crystal  symmetry  case  functional  computed E_gap [eV]
trigonal WPt2S4Se2  #156  -  vdW-DF-cx  0.00
In2Al5As4Sb3  R3m  -0.75% uniaxial strain along [0001]  HSE  0.38